Crystal & Space group & Method & Result \\
\hline
Co$_{4}$PdNi & Amm2, #38 & PET-OMat-S (machine-learned potential) & Hill-averaged shear modulus G$_{H}$ 80.24 GPa; Young's modulus (Voigt–Reuss–Hill average) 208.8 GPa; Poisson's ratio (Hill) 0.301; v$_{L}$ (polycrystal) 5.442 km s⁻¹; v$_{t}$ (polycrystal) 2.905 km s⁻¹; Debye temperature derived from elastic moduli 426.0 K \\
L12 Ni$_{3}$Sn & - & DFT-r2SCAN & D(E) averaged from about 0.4 eV below to about 0.4 eV above E$_{F}$ 0.775 states/eV per atom \\